First-principles data

DFT (r2SCAN) run on In-Ga-Zn oxide (amorphous, 3:2:1 metal atomic ratio), O atom (bonded to 1 In and 2 Ga; 3.72 Å from the defect) at an O vacancy (charge +2; the missing O was bonded to 2 In and 1 Ga; nearest metals In at 2.0 Å, In at 2.4 Å, Ga at 2.6 Å, Ga at 3.0 Å and Ga at 3.4 Å) (remark: not checked against measurements; a learned potential made the glass; without the cell's charged background, about 0.2 eV higher per unit of positive charge; with the core hole its sign may differ) finished: ΔE_B(O 1s, initial state) with respect to the pristine-film O average = 0.04 eV, defect-induced initial-state shift in the O 1s binding energy of the same atom = -0.03 eV
r²SCAN+rVV10//rev-vdW-DF2 run on surface reaction cyclo[CH2CH2CH2CH2CH2](ads) → cyclo[CH2CH2CH2CH2CH](ads) + H(ads) on Ru(10-11) (remark: the same calculation in rev-vdW-DF2 missed its lab check) finished: barrier height from the adsorbed reactant to the transition state = 0.48 eV, E_TS relative to the gas-phase reactant = -0.33 eV
PBE0-D3(BJ)//ωB97X-D3(BJ) run on gas-phase dissociative ionization e⁻ + Zr(SiH3)(OMe)3 → Zr(SiH3)(OMe)2 + OCH3⁺ (rearranged) + 2 e⁻ (remark: not checked against measurements) finished: 0 K thermochemical threshold energy = 12.32 eV
HISS run on dangling bond on a Si atom with two Si-Ge bonds and one Si-Si bond near the interface of a HfO2/SiO2 gate stack on Si0.75Ge0.25(001) pseudomorphically strained to Si, 0.6 Å into the Si0.75Ge0.25 from interface 4, the lower (001) face of Si0.75Ge0.25 against SiO2, total charge 0, reaction: Si• + HCl → Si-Cl + H (remark: one path at one site in one model; a route with other bond changes is lower; the released atom ends up bonded, not free; not checked against measurements) finished: saddle-point energy relative to the neutral dangling bond and HCl at infinite separation = 2.02 eV
r²SCAN + a Boltzmann size-effect model run on HfCo2Si2 in I4/mmm, no. 139, single-crystalline, (101) top surface, in-plane current with I ⟂ [010], specularity parameter p = 0 at all surfaces (remark: not checked against measurements; its bulk resistivity comes from a calculation that missed its lab check) finished: ρ_film (5 nm, 295 K) = 16.5 micro-ohm cm, ρ_film (10 nm, 295 K) = 12.7 micro-ohm cm, ρ_film (20 nm, 295 K) = 10.7 micro-ohm cm
r²SCAN ΔSCF on r²SCAN+rVV10 geometries run on α-cristobalite SiO2(101) with 4.9 single silanols per nm², C atom (in C6H20InN3; bonded to 3 H and N; 1.2 Å above the adsorbate-free surface's top heavy atom) of reacted In(NMe2)3 (turned into C6H20InN3 (with H2 from the slab, on O)), coverage 0.61 per nm² (remark: its lab check passed, but had no case like this; other products may be lower) finished: C 1s core-level binding energy (CLBE, from the surface's pre-adsorption vacuum level, aligned to one measured peak) = 291.04 eV
RPBE//r²SCAN+rVV10 run on H-passivated GaN(0001) (2×2) surface with N adatoms, reaction In(CH3)3(g) + H* → In(CH3)2* + CH4(g) (exchange with a surface group; the molecule's C atom bonds to the surface group's H atom, and the rest of the molecule stays on the surface) at a surface N adatom, 1.05 nm² slab cell (remark: not checked against measurements) finished: activation energy with respect to the adsorbed reactant = 1.40 eV, transition state energy with respect to the isolated reactants = 1.43 eV, reverse reaction barrier relative to the adsorbed product state = 1.73 eV, energetic span δE, max(E_j − E_i) with state j after state i, desorption included = 1.43 eV
rev-vdW-DF2 run on layer of surface-bound N atoms on (021)-oriented ZrSi2 with silicon termination (unit cell with c < a < b), simulation cell of 0.92 nm² in the surface plane (remark: the surface itself rearranges; at best metastable in rev-vdW-DF2; lies above a mixture of thinner and denser layers in rev-vdW-DF2) finished: work function Φ at 15.3 nm⁻² = 4.91 eV, average QTAIM (Bader) charge per adsorbate at 15.3 nm⁻² = -2.03 e
rev-vdW-DF2 run on Al(CH3) overlayer on θ-CuAl2(001) with Al termination, simulation cell of 1.46 nm² in the surface plane (remark: the surface itself rearranges) finished: work function Φ at 8.9 nm⁻² = 4.37 eV, average QTAIM (Bader) charge per adsorbate at 8.9 nm⁻² = 0.02 e
r²SCAN + Boltzmann transport with a constant mean free path run on HfGa in Pbcm, no. 57, crystal structure from r²SCAN, lattice constants ordered c < b < a (remark: this method missed its lab check; so anisotropic that a polycrystal's value can lie far from the mean) finished: weak-field ordinary Hall coefficient at 295 K with the magnetic field along the a axis = -4.72 ×10⁻¹⁰ m³/C, low-field ordinary Hall constant at 295 K for a field applied along the b direction (positive if hole-like) = 1.34 ×10⁻¹⁰ m³/C, ordinary weak-field Hall coefficient at 295 K with the field along the c axis (negative for electron-like carriers) = -10.2 ×10⁻¹⁰ m³/C, orientationally averaged weak-field ordinary Hall coefficient at 295 K = -4.51 ×10⁻¹⁰ m³/C
PBEsol on r²SCAN+rVV10 geometries run on perovskite SrTiO3 with 7 Sn for Ti in 8 formula units, one quasi-random cell, stress-free, space group P-1, pseudocubic axes a ≤ b ≤ c (remark: not checked against measurements) finished: average strontium Born charge along a = 2.51 e, bb component of the Born effective charge tensor averaged over Sr sites = 2.54 e, mean Z*_cc(Sr) = 2.56 e, average tin Born charge along a = 4.39 e, bb component of the Born effective charge tensor averaged over Sn sites = 4.39 e, mean Z*_cc(Sn) = 4.39 e
HISS run on Cl interstitial in an amorphous In-Ga mixed oxide (In:Ga = 3:1 by moles of metal), at a site where it relaxes in charge state -1 to a chloride ion with Cl–In bond lengths of 2.54, 2.60 and 2.90 Å, Fermi level at the CBM, relative to ½Cl2 (remark: a learned potential made the glass; not checked against measurements; one site in one model) finished: E_f (q = -1) = -0.11 eV